Simulation summary

When the gas-phase ScBr3 + SiH3 → ScBr2 + SiH3Br abstraction transition state (via the spin-doublet route) is calculated with ωB97X-D3(BJ), the Sc-Br distance (breaking bond) is 2.62 Å, the Sc-Br Mayer bond order (breaking bond) is 0.58, the Si-Br distance (forming bond) is 2.47 Å and the Si-Br Mayer bond order (forming bond) is 0.66.